DFT results

4H-SiC (space group P63mc), interstitial Al, 4H polytype, charge +1 | HSE (remark: from a small supercell, whose images affect the defect strongly) | distance from Al to C (the nearest C) 1.83 Å | stretching force constant between Al and C (the nearest C) 17.4 eV/Å² | distance from Al to C (the 2nd nearest C) 1.87 Å | stretching force constant between Al and C (the 2nd nearest C) 14.2 eV/Å² | distance from Al to C (the 3rd to 4th nearest C) 1.96 Å | stretching force constant between Al and C (the 3rd to 4th nearest C) 7.7 eV/Å²